DFT results

Calculations on orthorhombic NbV2As (Ama2, #40) with PBEsol yield a density of states within about 0.4 eV of the Fermi energy of 0.674 states/eV per atom.